With MS1, we obtain for PtS₂Se₄SnZr (Cm, monoclinic) (remark: doubtful: it includes the strain energy of another functional's geometry) a ΔE_mix vs. Cm ZrSnPtS₆ and Cm ZrSnPtSe₆ of -0.452 meV atom⁻¹.
With HSE06, we obtain for Bi₂Sb₂Te₃(112̄0) surface (R3̄m, rhombohedral) (10.9 Å thick) a theoretical VBM–CBM gap of 0.00 eV.